Computed values

NH3 adsorbed on fluorinated bixbyite In2O3(111), with 3.4 bridging F per nm² (coverage 0.56 per nm², intact) was studied in r2SCAN+rVV10, where its shortest bond from adsorbate N to surface In equals 2.29 Å, its shortest hydrogen bond (N-H···F, from the adsorbate's H to the acceptor) equals 1.81 Å and its largest change in N-H bond length on adsorption equals 0.013 Å.